Computed values

crystal, case, theory, remark, infrared band strength per cell for out-of-plane polarisation [km/mol]
α-cristobalite SiO2(101) with 4.9 single silanols per nm², "band of the Si-O stretch of OH bonded to Si (the lower in wavenumber of 2 such; one mode per cell) at the reacting site after the step Mg-O-H* + Hf(NMe2)4 → Mg-O-Hf(NMe2)3* + HNMe2 (earlier: MgCp2 binds at O-H and loses Cp as CpH, then H2O replaces the grafted group's Cp with OH, releasing CpH), 1.6 nm² cell", DFT-PBEsol, not checked against measurements; the product may have lower forms, 54